Computed values

Task: estimate the HSE06 result for the W_V defect in D022 Pd3V (sublattice concentration 1/8).
Answer: N(E) within ~0.4 eV of EF 0.422 states/eV per atom, spin polarisation in the vicinity of the Fermi level 6.49 % and largest local spin magnetic moment μ_spin 2.144 μ_B

Q: What does r2SCAN give for Ca3MgAg2 in P4/mmm?
A: The N(E) within ~0.4 eV of EF is 0.697 states/eV per atom.

Task: estimate the r2SCAN+SOC result for the Be_Pd defect (site 2 of 2) in TiAl3-type InPd3 (sublattice concentration 1/24).
Answer: N(E) within ~0.4 eV of EF 0.385 states/eV per atom

Q: What does PBEsol+D3(BJ) give for the neutral Al_Sb defect (6-fold site) in AlIn5As3Sb3 in #38 (supercell size: 24 atoms)?
A: The N(E) within ~0.4 eV of EF is 0.407 states/eV per atom.

Task: estimate the r2SCAN-L result for the Pb_In defect in InAuTi4C2 in #187 (sublattice concentration 1/4).
Answer: N(E) within ~0.4 eV of EF 0.595 states/eV per atom

Q: What does r2SCAN give for ZnAuPdNi in #47?
A: The N(E) within ~0.4 eV of EF is 0.676 states/eV per atom, the spin polarisation in the vicinity of the Fermi level is -56.48 %, the G_Hill is 55.32 GPa, the Young's modulus (Voigt–Reuss–Hill average) is 149.6 GPa, the largest local spin magnetic moment μ_spin is 0.546 μ_B and the VRH Poisson's ratio is 0.352.

Task: estimate the PBEsol result for the neutral In_S defect (site 4 of 4) in InNb6S8 in #143 (supercell size: 30 atoms).
Answer: N(E) within ~0.4 eV of EF 0.409 states/eV per atom

Task: estimate the WC result for Ag2Au9Sr3 in #12.
Answer: N(E) within ~0.4 eV of EF 0.283 states/eV per atom

Task: estimate the HSE06 result for Pt6CrNb in #123.
Answer: N(E) within ~0.4 eV of EF 0.385 states/eV per atom, spin polarisation in the vicinity of the Fermi level 16.55 % and largest local spin magnetic moment μ_spin 3.582 μ_B

Q: What does PBEsol give for the neutral V_Pt defect (next to 12 Pt) in SnPt7 in #225 (supercell size: 32 atoms)?
A: The N(E) within ~0.4 eV of EF is 1.019 states/eV per atom.

Task: estimate the HSE06 result for In5Pt (100) in #11 (d_slab = 8.3 Å).
Answer: N(E) within ~0.4 eV of EF 0.403 states/eV per atom

Task: estimate the LDA result for Al2Pd in #225.
Answer: N(E) within ~0.4 eV of EF 0.386 states/eV per atom

Q: What does optB88-vdW give for MgLa4Ag2Zn in C2/m?
A: The N(E) within ~0.4 eV of EF is 1.108 states/eV per atom.

Task: estimate the r2SCAN+rVV10 result for the Al_Fe defect (site 2 of 4) in Fe13Ge3 in #221 (sublattice concentration 1/26).
Answer: N(E) within ~0.4 eV of EF 0.716 states/eV per atom, spin polarisation in the vicinity of the Fermi level -48.71 %, total spin magnetic moment of the cell 61.37 μ_B and largest local spin magnetic moment μ_spin 2.849 μ_B

Task: estimate the LDA result for SnY2CaN in #123.
Answer: N(E) within ~0.4 eV of EF 0.417 states/eV per atom

Task: estimate the r2SCAN+D3(BJ) result for AlPt6Ta in #123.
Answer: N(E) within ~0.4 eV of EF 0.271 states/eV per atom